Calculated properties

We ran DFT (PBEsol) on Sc diffusion along the Ru(0001)/Ti-terminated TiN(111) coincidence interface (16:13 supercell match, relative rotation 13.9°, with the strain (0.3% and 0.3%) applied to TiN) (remark: the same calculation in r2SCAN missed its lab check; an idealized interface) and found that its relative energy of substitutional Sc, referenced to the most stable Sc state there is 0.00 eV and its energy of the Sc–vacancy complex on Ru sites above the most stable Sc configuration there is 1.49 eV.